DD-r²SCAN gives Re_Al in sapphire (Al2O3) (net spin 1 μB at charge -1 and 0 μB at charge -2) a (-1/-2) defect level above the top of the valence band of 8.33 eV and a (-1/-2) defect level below the bottom of the conduction band of 1.82 eV. HSE gives N_i in bixbyite La2O3 (remark: a lower state may be missing; r2SCAN misplaces the host's 4f levels; the host's gap may be too narrow; this method missed its lab check) a (-1/-3) defect level above the top of the valence band of 3.16 eV and a (-1/-3) defect level below the bottom of the conduction band of 1.78 eV. r²SCAN predicts that the complex formed by vanadium at the Si position and Sc at the Si position in 4H-SiC in P63mc, hexagonal (on the quasi-cubic site of Si and the quasi-cubic site of Si, net spin 0 μB at charge 0 and 1 μB at charge -1, in a metastable form at charge 0) (remark: this method missed its lab check) has a (0/-1) defect level above the top of the valence band of 1.47 eV and a (0/-1) defect level below the bottom of the conduction band of 1.14 eV. r²SCAN+rVV10 with HSE06 band edges gives Ir_Cd in hexagonal CdS (remark: spin-orbit coupling matters here, and is left out; less sure for a partly filled d or f shell) a (+2/+1) defect level above the top of the valence band of 0.51 eV, a (+2/+1) defect level below the bottom of the conduction band of 1.72 eV, a (+1/0) defect level above the top of the valence band of 1.07 eV and a (+1/0) defect level below the bottom of the conduction band of 1.15 eV. DD-RSH-CAM predicts that Pb_Zn in cubic ZnS (remark: spin-orbit coupling matters here, and is left out) has a (+2/+1) defect level above the top of the valence band of 1.17 eV, a (+2/+1) defect level below the bottom of the conduction band of 2.92 eV, a (+1/0) defect level above the top of the valence band of 1.70 eV and a (+1/0) defect level below the bottom of the conduction band of 2.39 eV. HSEsol gives the Y_Al-Sc_Al associate in 2H-AlN (in its lowest form at each charge) (remark: the pair may not be bound; not checked against measurements) a (+1/0) defect level above the top of the valence band of 0.08 eV, a rate of change with pressure of ET − EV for the (+1/0) level of 2 meV/GPa and a d[EC − ε(+1/0)]/dP of 41 meV/GPa. r²SCAN with HSE06 band edges gives Ni_Ti in anatase TiO2 (remark: less sure for a partly filled d or f shell; a charge may not be stable; the carriers may be the host's own; the host's gap is unsure; this method missed its lab check) a (+4/+3) defect level above the top of the valence band of 0.10 eV and a (+4/+3) defect level below the bottom of the conduction band of 3.53 eV. DD-r²SCAN gives Al_Sc in bixbyite Sc2O3 (on the Sc site with 6 O neighbours at a mean 2.12 Å, net spin 1 μB at charge +1 and 0 μB at charge 0, in a metastable form at charge 0) a (+1/0) defect level above the top of the valence band of 1.30 eV and a (+1/0) defect level below the bottom of the conduction band of 5.41 eV. DD-PBE0 on r²SCAN geometries predicts that an extra Co atom in amorphous GeSe (mean over cells' lowest sites) (remark: not checked against measurements; a learned potential made the glass; charge or spin leaves the guest in some cells) has a (+2/+1) defect level above the top of the valence band of 0.44 eV. r²SCAN with HSE06 band edges + a polaron self-interaction correction gives Li_Mg in orthorhombic MgZnO2 in Pmc21, orthorhombic (an ordered alloy) (remark: the host's gap may be too narrow; this method missed its lab check) a (0/-1) defect level above the top of the valence band of 1.21 eV and a (0/-1) defect level below the bottom of the conduction band of 2.66 eV. HISS predicts that Pt_Ga in zinc-blende GaP in F-43m, cubic (net spin 1 μB at charge -2 and 0 μB at charge -3) (remark: this method missed its lab check) has a (-2/-3) defect level above the top of the valence band of 2.40 eV and a (-2/-3) defect level below the bottom of the conduction band of 0.14 eV. HSE gives Ta on Hf's site next to Y on Hf's site in monoclinic HfO2 in P21/c (in its lowest form at each charge) (remark: not checked against measurements) a (+1/0) defect level above the top of the valence band of 0.30 eV, a rate of change with pressure of ET − EV for the (+1/0) level of -2 meV/GPa and a d[EC − ε(+1/0)]/dP of 2 meV/GPa. HSE gives Se_O in trigonal YOF (remark: a charge may not be stable; the carriers may be the host's own; the host's gap may be too narrow) a (-3/-4) defect level above the top of the valence band of 6.57 eV and a (-3/-4) defect level below the bottom of the conduction band of 0.07 eV. HISS predicts that Si on B's site in h-BN in P63/mmc (net spin 0 μB at charge +1 and 1 μB at charge 0) (remark: this method missed its lab check) has a (+1/0) defect level above the top of the valence band of 3.99 eV and a (+1/0) defect level below the bottom of the conduction band of 2.27 eV. In experiments on BN (h-BN, P63/mmc), the defect level below the conduction band is 1.2 eV (film, for Si, donor, approximate, measured above 700 K, temperature-dependent resistivity). HISS predicts that the H_i-In_Zn associate in wurtzite ZnO (net spin 1 μB at charge +1 and 0 μB at charge 0, in a metastable form at charge +1) (remark: one charge is never the lowest (negative U); the pair isn't bound at some charges; this method missed its lab check) has a (+1/0) defect level above the top of the valence band of 1.75 eV and a (+1/0) defect level below the bottom of the conduction band of 1.71 eV. HSE predicts that the N_O-As_Ge associate in rutile GeO2 in P42/mnm, tetragonal (in its lowest form at each charge) (remark: not checked against measurements) has a (+1/0) defect level above the top of the valence band of 1.54 eV, a rate of change with pressure of ET − EV for the (+1/0) level of -3 meV/GPa and a d[EC − ε(+1/0)]/dP of 56 meV/GPa. HSE gives Ca on Ga's site next to Zn on Ga's site in β-Ga2O3 in C2/m (in its lowest form at each charge) (remark: the pair may not be bound; its two charges lie on unlike sites or axes; not checked against measurements) a (-1/-2) defect level above the top of the valence band of 1.55 eV, a rate of change with pressure of ET − EV for the (-1/-2) level of 3 meV/GPa and a d[EC − ε(-1/-2)]/dP of 43 meV/GPa. DD-RSH-CAM predicts that Na on Cd's site in Mg3CdTe4 in P-43m (an ordered alloy) (remark: spin-orbit coupling matters here, and is left out; not converged with the cell's size; a lower state may be missing; a charge may not be stable; this method missed its lab check) has a (+1/0) defect level above the top of the valence band of 0.42 eV, a (+1/0) defect level below the bottom of the conduction band of 2.94 eV, a (0/-1) defect level above the top of the valence band of 0.58 eV and a (0/-1) defect level below the bottom of the conduction band of 2.77 eV. HSE predicts that interstitial O in amorphous InGaZnO4 of low density (5.53 g/cm³) (at a site where it rests at charge 0 as a peroxide ion, with O bonded to Ga at 1.94 Å, In at 2.19 Å, and O bonded to Ga at 2.02 Å, In at 2.14 Å) (remark: a learned potential made the glass; not checked against measurements, and a related check on crystals missed; one site in one model) has a (0/-2) defect level above the top of the valence band of 1.28 eV. HSE gives Fe_Li in rhombohedral LiNbO3 in R3c, rhombohedral (remark: less sure for a partly filled d or f shell; the host's gap is unsure; this method missed its lab check) a (+2/+1) defect level above the top of the valence band of 3.18 eV and a (+2/+1) defect level below the bottom of the conduction band of 1.95 eV. r²SCAN gives Ni_Zr in monoclinic ZrO2 in P21/c, monoclinic (net spin 2 μB at charge 0 and 1 μB at charge -1) (remark: the same atoms are lower as another defect; the spin is unsure; this method missed its lab check) a (0/-1) defect level above the top of the valence band of 0.35 eV and a (0/-1) defect level below the bottom of the conduction band of 3.80 eV. G0W0 from r²SCAN + r²SCAN relaxation energies gives Pt_Zr in HfZrO4 in P-1, triclinic (an ordered alloy) (remark: spin-orbit coupling matters here, and is left out; less sure for a partly filled d or f shell; an unsure finite-size correction; the host's gap may be too narrow; not converged with the cell's size; not checked against measurements) a (-2/-4) defect level above the top of the valence band of 4.81 eV. HSEsol gives the Na_Mg-Li_Mg associate in periclase (MgO) (in its lowest form at each charge) (remark: the pair may not be bound; not checked against measurements) a (-1/-2) defect level above the top of the valence band of 0.98 eV, a rate of change with pressure of ET − EV for the (-1/-2) level of 9 meV/GPa and a d[EC − ε(-1/-2)]/dP of 54 meV/GPa. r²SCAN+rVV10 with HSE06 band edges + a polaron self-interaction correction predicts that K_Al in cubic In3AlAs4 in P-43m, cubic (an ordered alloy) (remark: spin-orbit coupling matters here, and is left out; may be too deep; a charge may not be stable) has a (-1/-2) defect level above the top of the valence band of 0.72 eV and a (-1/-2) defect level below the bottom of the conduction band of 0.32 eV.